Computed values

Calculations on interstitial H in amorphous In-Ge oxide (In:Ge = 5:1) (155-atom sample no. 4) with HSE06 (relaxed in HSE06) + transition-state theory with r2SCAN prefactors (remark: a learned potential made the glass; the activation energy is too high, to judge by measurements on In-Ga-Zn oxides) yield an activation energy of the defect's diffusivity (charge +1, 100 to 400 °C) of 1.13 eV and a log10 of the diffusivity's Arrhenius prefactor in cm²/s (charge +1, 100 to 400 °C) of -2.0.